First-principles data

D022 Ni$_3$Ta (I4/mmm, No. 139)
functional: r2SCAN
remark: not checked against measurements
open Fermi surface sheets as a percentage of total Fermi surface area: 92 %
closed hole pockets, proportion of FS area: 8 %

body-centered cubic lithium
functional: r2SCAN
remark: not checked against measurements
closed electron pocket share of the Fermi surface area: 100 %

Ni3Sn-type Rh$_3$Mo
functional: r2SCAN
remark: not checked against measurements
open Fermi surface sheets as a percentage of total Fermi surface area: 64 %
closed hole pockets, proportion of FS area: 26 %
closed electron pocket share of the Fermi surface area: 9 %

hexagonal Ni$_4$YB (P6/mmm, No. 191)
functional: r2SCAN
remark: not checked against measurements
open Fermi surface sheets as a percentage of total Fermi surface area: 91 %
closed hole pockets, proportion of FS area: 4 %
closed electron pocket share of the Fermi surface area: 4 %